According to r2SCAN, Al2GeO4 [Ama2] (at 600 K) has an ω at 50% κ$_{ph}$ accumulation of 66 cm⁻¹ and an ω at 90% κ$_{ph}$ accumulation of 236 cm⁻¹.